rev-vdW-DF2 predicts that the reaction Cu(hfac)2* → Cu(hfac)* + hfac* on Al-terminated θ-CuAl2(001) precovered with 15.9 Al per nm² (1.83 nm² cell, hfac: hexafluoroacetylacetonate) has a r(Cu···O) of the scissile bond in the transition structure of 2.25 Å, an imaginary frequency of the transition state (magnitude, rigid slab) of 32 cm^-1 and a ΔZPE‡ (forward) of -0.01 eV.